First-principles data

At the r²SCAN level, Cm3Re2O10 (No. 12) shows an electron density-of-states effective mass of 6.7 mₑ, an electron effective density of states (Nc) at 300 K of 4.3e+20 cm⁻³, an energy difference from the first conduction band to the next with the same spin of 0.30 eV, an effective mass of holes of 2.4 mₑ, a m_dh* of 4.3 mₑ and a 300 K effective density of valence-band states N_V of 2.3e+20 cm⁻³.